formula  symmetry  case  theory  remark  result
ClGeH₃  Cmc2₁  external pressure of 3 GPa  rev-vdW-DF2  -  volume per atom 13.2 Å³ per atom
Pb₂Y  Cmcm  +1.5% (100) biaxial strain, out-of-plane dimension fixed  HSEsol+SOC  -  DOS near EF (about ±0.2 eV) 0.483 states/eV per atom; energy relative to the unstrained structure 4.867 meV per atom; average in-plane stress (tensile positive) 1.815 GPa
ordered Mg₀.₆Zn₀.₄Se  I4̄m2  -  r²SCAN  -  cell length a 4.115 Å; unit-cell parameter c 29.31 Å; theoretical density 4.005 g/cm³; mean nearest-neighbour (NN) spacing 2.518 Å; d_min(Se–first shell) 2.472 Å; longest center-to-vertex distance in the Se coordination polyhedron 2.563 Å
HgLiMgP  F4̄3m  -  PBEsol  -  volume per atom 17.7 Å³ per atom
Ca₂Cl₈GeSn  P1̄  -  rVV10  doubtful: the cell and its end members may not have kept one structure  formation energy referenced to the C2/m phases of CaSnCl₄ and CaGeCl₄ 2.620 meV per atom
HfHg₃Ti₂  P4/mmm  -  PBEsol+DMFT  -  theoretical bandgap 0.00 eV
ordered Sc₀.₅In₀.₅N  I4₁/amd  -  HSE06  -  theoretical bandgap 2.46 eV
TiMnPt2  I4/mmm  -  PBEsol  -  net magnetization 0.81 μ_B/atom
Cd₂SeTe₂Zn  Cmc2₁  -  r²SCAN  -  formation enthalpy -0.63 eV atom⁻¹
CoInIrSc  F4̄3m  -  PBEsol  without LO-TO splitting  maximum zone-center phonon frequency (no LO-TO splitting) 254 cm^-1
CdHf₅  P4/mmm  uniaxial [100] strain of +1%  TM  -  volume per atom 21.5 Å³ per atom
B₃N₂P  Imm2  +2.4% equibiaxial strain in (100)  r²SCAN  -  volume per atom 8.1 Å³ per atom
KLi₂RbSe₂  P4mm  +3% equibiaxial strain in (110)  PBEsol+D3(BJ)  -  volume per atom 24.6 Å³ per atom
AgAu  Pmma  -  HSE12s  -  DOS near EF (about ±0.4 eV) 0.241 states/eV per atom
BaRuIrAs2  I-4m2  -  OFR2  -  formation enthalpy -0.75 eV atom⁻¹
Au4Al  I4/m  -  HSE06  -  formation enthalpy -0.21 eV atom⁻¹
Hf₄MoPd  P4/mmm  -  r²SCAN  -  DOS near EF (about ±0.2 eV) 1.173 states/eV per atom; unscreened plasma energy averaged over polarisation directions 4.445 eV; intraband plasma energy for polarisation parallel to the basal plane 4.865 eV; ħω_p,c 3.457 eV; directionally averaged resistivity–mean free path product 9.438 10⁻¹⁶ Ω m²; (ρλ)_ab 7.772 10⁻¹⁶ Ω m²
ordered ZnSe₀.₈Te₀.₂  I4̄m2  +1% equibiaxial strain in (100)  r²SCAN  -  volume per atom 24.2 Å³ per atom
Au₈BaLa₂Sr  Immm  -  r²SCAN  -  formation enthalpy -0.84 eV atom⁻¹
AgI₂Rb₃  Immm  -  HSE03  -  theoretical bandgap 2.33 eV
Li2BaP2  I4/mmm  -  HSE06  -  cell length a 4.424 Å; unit-cell parameter c 10.07 Å; theoretical density 3.593 g/cm³; mean nearest-neighbour (NN) spacing 2.617 Å
AgGaHg₂Te₄  I4̄2m  -  LDA  without LO-TO splitting  maximum zone-center phonon frequency (no LO-TO splitting) 210 cm^-1
Fe₂Ge₂La  I4/mmm  uniaxial [100] strain of +1.6%  HSEsol  -  frequency of the lowest Γ-point optical mode (negative values denote imaginary frequencies) 112.5 cm^-1
TaTiSi2P2  P4mm  -  PBEsol  -  volume per atom 14.6 Å³ per atom